DFT results

| Compound | Symmetry | System | Theory | Remark | Result |
|---|---|---|---|---|---|
| monoclinic Ba₅ScO₆ | C2/m | (130) face | DFT (r2SCAN) | perhaps lowered by a distortion | surface energy 0.38 J/m2 |
| CrB-type YGe | Cmcm | - | r²SCAN+rVV10 | - | volume 22.5 Å³/atom |
| rhombohedral CaAl₂As₂ | R3̄m | - | DFT (r2SCAN) | - | energy of the cheapest swap of two unlike atoms 3.66 eV |
| tetragonal Sr₂MgTi₃O₉ | P4/mmm | - | G0W0 from r²SCAN | - | calculated band gap by G0W0 3.75 eV |
| Cu4GeS4 | P21/c | - | hybrid DFT (HSE06) | - | volume 18.1 Å³/atom |
| rock-salt strontia | - | - | the RPA on a surface (on PBEsol's orbitals, with r²SCAN's relaxation) | - | surface energy by the RPA 0.68 J/m² |
| Ga4SnSb2Te | I-4 | - | HSE06+D3 | - | formation energy -0.16 eV/atom |
| tetragonal scheelite BiVO4 | I41/a | - | hybrid DFT (HSE06) | - | formation energy -1.95 eV/atom |
| SrGe4O9 | P321 | - | hybrid DFT (HSE06) | - | formation energy -1.96 eV/atom |
| monoclinic ZrTa₅C₅H | Cm | spin polarization neglected | DFT (r2SCAN) | - | density 12.97 g/cm³; cohesive energy 7.87 eV/atom; states at Fermi level 0.252 per eV per atom |
| cubic La₃Sc₅O₁₂ | Ia3̄d | point defect Ag(Sc) | r²SCAN, against HSE06's band edges | - | defect's donor level, below the conduction-band bottom 3.85 eV; defect's acceptor level, above the valence-band top 1.58 eV; defect's deepest level, from the nearer band edge 2.19 eV |
| hexagonal LaScCu₄ | P6/mmm | (112̄4) face | r²SCAN+rVV10 | - | surface energy 1.49 J/m2 |
| orthorhombic Ba₃In₄Bi₄ | Immm | - | r²SCANh | - | magnetic moment 0.00 μB/atom |
| orthorhombic Ag₂S₃ | Fdd2 | (010) face | DFT (r2SCAN) | perhaps lowered by a distortion | surface energy 0.21 J/m2 |
| trigonal InGaTe | P3m1 | - | hybrid DFT (HSE06) | - | formation energy -0.18 eV/atom |
| tetragonal In₂AlAs₃ | I4̄m2 | - | r²SCAN+rVV10 | - | formation energy -0.43 eV/atom |